Calculated properties

| Formula | Symmetry | System | Theory | Average volume per atom [Å³/atom] |
|---|---|---|---|---|
| AuAgBr3Cl | #9 | - | HSE06+D3(BJ) | 26.4 |
| In6GaP2As5 | #160 | - | DFT (PBEsol) | 26.6 |
| GaAlN2 | P4/mmm | -3% uniaxial strain along [100] | r2SCAN meta-GGA | 8.7 |
| CaMg3Se4 | Cm | - | vdW-DF-cx | 28.8 |
| Ru3Ir | #47 | - | r2SCAN+SOC | 13.7 |
| GaPdBaSi2 | #107 | - | r2SCAN meta-GGA | 20.7 |
| CuNb2S6 | P-1 | - | DFT (PBEsol) | 20.9 |
| NbTl2FrSeS3 | #8 | - | DFT (PBEsol) | 31.6 |
| Ru4Al3In9 | P1 | - | PET-OMAD-S (machine-learned potential) | 20.6 |
| Mg2GeSe4 | #227 | under 4.5 GPa pressure | PET-MAD-S 1.6 (machine-learned potential) | 21.6 |
| InTl3P2Sb2 | #5 | - | r2SCAN meta-GGA | 31.7 |
| Sr2Sb2O5 | #12 | - | HSE06 hybrid DFT | 18.4 |
| TiYSi | #129 | - | MACE-MPA-0 (machine-learned potential) | 20.3 |
| PdK2Se2 | #71 | - | r2SCAN meta-GGA | 27.1 |
| SiGe | #115 | +1% strain applied along the [100] axis | Tersoff (force field) | 21.4 |
| NiLaCa2Sr | #123 | - | AM05 | 34.1 |